At the r2SCAN level, Au on Ti's site in amorphous TiN (mean over sites) (remark: not checked against measurements; a learned potential made the glass; some hops differ from the host atom's; other atoms move most in some hops; some hops don't start from their lowest state; only 2 sites gave a value; sites were chosen for an easy hop of the host's atom) shows an activation energy offset from titanium self-diffusion by vacancy hopping (migration energy difference minus vacancy binding energy) of -1.34 eV.